DFT results

Task: estimate the r2SCAN+rVV10 result for monoclinic ordered K1.5Na0.5ZrTe3 (C2/m).
Answer: volume 33.2 Å³/atom

Q: What does r²SCAN give for Sc4As2PS (P2/m) (remark: metallic, and in good metals electrons carry most of the heat)?
A: The electronic thermal conductivity by Wiedemann Franz at 300 K is 47 W/(m K), the bulk over shear modulus is 1.43, the longitudinal sound speed is 6.70 km/s, the transverse sound speed is 4.03 km/s, the mean sound speed is 4.46 km/s, the Debye temperature is 494 K and the minimum lattice thermal conductivity is 1.1 W/(m K).

Task: estimate the r²SCAN result for orthorhombic SrAgBeF5 (Cmcm).
Answer: field gradient Vzz (Be) 0.077 ×10²¹ V/m², field gradient's asymmetry (Be) 0.17, quadrupole coupling size (Be) 0.098 MHz and highest NQR line (Be) 0.049 MHz

Task: estimate the r²SCAN result for orthorhombic Sr3MgGa (Cmcm).
Answer: calculated band gap 0.00 eV